Calculated properties

HISS gives V_O near the interface of orthorhombic Hf₀.₅Zr₀.₅O₂ with its (100) face on amorphous SiO₂ (interface 1 + 5.9 Å into o-Hf₀.₅Zr₀.₅O₂, 1 hafnium + 2 zirconium neighbours) (remark: one site in one model; shallow levels aren't counted) a q_stable at EF = E_VBM of orthorhombic Hf₀.₅Zr₀.₅O₂ of 2 e and a thermodynamically stable charge state at EF = E_CBM of orthorhombic Hf₀.₅Zr₀.₅O₂ of -2 e.